[hybrid DFT (HSE06)] Al–N glass (50 at.% Al and 50 at.% N), Mg at the Al position (remark: this method failed its lab check in oxides; a learned potential made the glass; the carrier often lies away from the defect): standard deviation of the thermodynamic transition level ε(0/-1) with respect to the VBM, over sites = 0.25 eV
[r²SCAN+rVV10] InGaOx glass (In:Ga = 79:21) (remark: a learned potential made the glass): constant-volume specific heat (harmonic approximation, 500 K) = 0.438 J/(g K), constant-volume specific heat (harmonic approximation, 600 K) = 0.450 J/(g K)
[hybrid DFT (HSE06)] As₀.₂₉Sb₀.₂₄Se₀.₄₇ glass (remark: a learned potential made the glass): theoretical energy gap excluding band tails = 1.888 eV
[r²SCAN with HSE06's shift] Al₀.₅₆Ti₀.₃₈Si₀.₀₆O₁.₇₂ glass (remark: a learned potential made the glass): theoretical Tauc band gap = 4.237 eV, refractive index n at λ = 633 nm = 1.976
[r²SCAN+rVV10] Si–C–N glass (39 at.% Si, 25 at.% C and 36 at.% N, mass density 3.017 g cm⁻³) (remark: a learned potential made the glass): electronic contribution to the dielectric constant = 6.83, total static dielectric constant = 12.1
[r²SCAN+rVV10] Si₀.₄₇B₀.₂₅Zn₀.₁₆La₀.₁₂O₁.₆₆ glass (remark: a learned potential made the glass): average Born effective charge of B = 2.22 e, average Born effective charge of La = 3.88 e, average Born effective charge of O = -1.73 e, average Born effective charge of Si = 3.23 e, average Born effective charge of Zn = 2.00 e
[r²SCAN+rVV10] amorphous Y83Si17 oxynitride with 43% N (remark: a learned potential made the glass): constant-volume specific heat (harmonic approximation, 100 K) = 0.189 J/(g K), constant-volume specific heat (harmonic approximation, 150 K) = 0.286 J/(g K), constant-volume specific heat (harmonic approximation, 200 K) = 0.358 J/(g K), constant-volume specific heat (harmonic approximation, 250 K) = 0.410 J/(g K), constant-volume specific heat (harmonic approximation, 300 K) = 0.448 J/(g K), constant-volume specific heat (harmonic approximation, 400 K) = 0.496 J/(g K)
[r²SCAN+rVV10] As₀.₀₈Te₀.₈₄Se₀.₀₈ glass (remark: a learned potential made the glass): mass density ρm = 5.611 g/cm3, Young's modulus (Y) = 19.423 GPa, average coordination number = 2.287, average bond distance = 2.785 Å, formation energy per atom = 0.115 eV/atom
[r²SCAN+rVV10] Nb₀.₅₈La₀.₄₂O₂.₀₈ glass (remark: a learned potential made the glass): electronic contribution to the dielectric constant = 4.25, total static dielectric constant = 23.7
[DFT (r2SCAN)] non-crystalline Co₀.₃₆Fe₀.₃₆Nb₀.₀₄Si₀.₀₄₈B₀.₁₉₂ (remark: a learned potential made the glass; this method failed its lab check): vibrational thermal conductivity at 300 K = 0.90 W/(m·K)
[DFT (r2SCAN)] non-crystalline Fe₀.₈Co₀.₀₉P₀.₁₁ (remark: a learned potential made the glass): dens. = 7.42 g/cm3
[r²SCAN+rVV10] Ge₀.₁₁As₀.₁₁Se₀.₇₈ glass (remark: a learned potential made the glass): dens. = 4.23 g/cm3
[hybrid DFT (HSE06)] Si₀.₄₉Ta₀.₃₃Sc₀.₁₈O₂.₀₈ glass (remark: a learned potential made the glass): theoretical bandgap with tail states = 5.224 eV
[hybrid DFT (HSE06)] amorphous Al45Si44Sc11 oxynitride with 30% N (remark: a learned potential made the glass): theoretical bandgap with tail states = 4.280 eV
[DFT (r2SCAN)] Ni–Ta–B glass (50 at.% Ni, 10 at.% Ta and 40 at.% B) (remark: a learned potential made the glass; not converged): thermopower at 300 K = 2.0 μV/K
[r²SCAN+rVV10] In₀.₆₃Sn₀.₃₇Ox glass (remark: a learned potential made the glass): constant-volume specific heat (harmonic approximation, 100 K) = 0.161 J/(g K), constant-volume specific heat (harmonic approximation, 150 K) = 0.235 J/(g K), constant-volume specific heat (harmonic approximation, 200 K) = 0.292 J/(g K), constant-volume specific heat (harmonic approximation, 250 K) = 0.334 J/(g K), constant-volume specific heat (harmonic approximation, 300 K) = 0.364 J/(g K), constant-volume specific heat (harmonic approximation, 400 K) = 0.402 J/(g K)